Calculated properties

Formula, Case, Theory, Remark, Site spin magnetisation (Voronoi-cell integration) [electrons], Site-projected net spin of s character (PAW sphere) [electrons], Spin-up minus spin-down p occupation in the atom's PAW sphere [electrons], N_d↑ − N_d↓ in the atom's PAW sphere [electrons]
germanium, "Al–N complex (Al_Ge–N_Ge), at the measured lattice, charge -1, spin 1/2, about Cs symmetry, nucleus: Ge with 4 Ge at 2.44 to 2.45 Å, 2.45 Å from the atom with the most spin, mean of 2 alike", HSE, this charge is never the stable one, 0.047, 0.002, 0.014, 0.004